At the r²SCAN with spin-orbit coupling level, BiGeTe3 (P-31m) shows an E_inv (r2SCAN, negative for inverted bands) of 0.01 eV.